Simulation summary

Au4AgGa (space group Cmmm), on the lattice of Au4CuGa | r²SCAN | electronic density of states near the Fermi level (within about 0.2 eV): 0.300 states/eV per atom | Voigt–Reuss–Hill shear modulus: 23.07 GPa | Young's modulus (Voigt–Reuss–Hill average): 66.50 GPa | ν (Hill average): 0.441 | speed of sound (longitudinal, polycrystalline): 3.640 km/s | vt (polycrystal): 1.180 km/s
Dy₂CuGa (space group P4/mmm, No. 123) | HSE06 (remark: not the ground state) | electronic density of states near the Fermi level (within about 0.2 eV): 0.578 states/eV per atom | spin polarisation in the vicinity of the Fermi level: 22.13 % | largest on-site spin moment: 5.124 μB